First-principles data

According to SevenNet-l3i5 (machine-learned potential), AuNiMoTi (P4mm) has a lowest optical-branch frequency at the BZ center (negative for an imaginary mode) of 76.22 1/cm.
According to r²SCAN, NiB$_{4}$ (R$\bar{3}$m) ((0001) biaxial strain, ε = -2%) has a lowest optical-branch frequency at the BZ center (negative for an imaginary mode) of 293.7 1/cm.
According to HSE, CoIrZrMg (F$\bar{4}$3m) ((110) biaxial strain, ε = -1.5%) has a lowest optical-branch frequency at the BZ center (negative for an imaginary mode) of 187.4 1/cm.
According to r²SCAN, GdPdZn2Al (Imm2) has a lowest optical-branch frequency at the BZ center (negative for an imaginary mode) of 83.91 1/cm.
At the r²SCAN level, BeMg$_{3}$S$_{4}$ (R$\bar{3}$m) shows a lowest optical-branch frequency at the BZ center (negative for an imaginary mode) of -227.0 1/cm, a mean electronic dielectric constant ε$_{∞}$ of 5.484, a zero-frequency electronic refractive index (directional average) of 2.342 and a birefringence Δn (n$_{e}$ − n$_{o}$) of -0.024.
At the r²SCAN level, Ca$_{4}$RbKCs$_{2}$Sb$_{4}$ (I4mm) (-1.5% [100] uniaxial strain) shows a lowest optical-branch frequency at the BZ center (negative for an imaginary mode) of 37.29 1/cm, a mean electronic dielectric constant ε$_{∞}$ of 5.492 and a zero-frequency electronic refractive index (directional average) of 2.343.
According to r²SCAN, Hg$_{2}$Cu$_{4}$SiGeS$_{8}$ (Pm) has a lowest optical-branch frequency at the BZ center (negative for an imaginary mode) of 32.72 1/cm.
At the GGA-PBEsol level, Ga$_{3}$La$_{2}$Ca (P4/mmm) (-1.2% [001] uniaxial strain) shows a lowest optical-branch frequency at the BZ center (negative for an imaginary mode) of 56.91 1/cm.
According to PET-OMAD-S (machine-learned potential), SbTeS (C2/m) (at the lattice parameters of BiTeS) has a lowest optical-branch frequency at the BZ center (negative for an imaginary mode) of 51.81 1/cm.
According to r²SCAN, PbPt$_{3}$Ti$_{3}$Si$_{2}$ (Imm2) has a lowest optical-branch frequency at the BZ center (negative for an imaginary mode) of 91.23 1/cm, a lattice thermal conductivity (κ$_{xx}$ + κ$_{yy}$ + κ$_{zz}$)/3 at 300 K of 12.40 W/m·K and a directionally averaged lattice thermal conductivity at 300 K without isotope scattering of 12.55 W/m·K.
At the Stillinger-Weber (force field) level, CdHg$_{3}$Se$_{2}$Te$_{2}$ (R3m) shows a lowest optical-branch frequency at the BZ center (negative for an imaginary mode) of 29.06 1/cm.
According to r²SCAN, NbCoSi2 (P4/nmm) has a lowest optical-branch frequency at the BZ center (negative for an imaginary mode) of 146.1 1/cm.